Computed values

- Ge1 Pb4 Te5 [Immm]: DFT (PBEsol) (remark: doubtful) hole mass (harmonic mean over directions) 0.151 m_e